Computed values

BaCoGa6 (space group P4/mmm), Ru substituting for Co, 1 in 4; DFT-HSE06; substitutional energy -0.79 eV
IrSF (space group No. 160), substitutional iodine impurity at the sulfur site (IS), 1 of 16 replaced; rVV10; substitutional energy 2.33 eV
L12 Ni3Mn (space group No. 221), substitutional vanadium impurity at the nickel site, 1 of 24 replaced; MACE-MPA-0 (machine-learned potential); substitutional energy 0.04 eV
V7Ge (space group Pm-3), Sn substituting for Ge, 1 in 4; r2SCAN+SOC (remark: doubtful: it includes the strain energy of another functional's geometry); substitutional energy 1.25 eV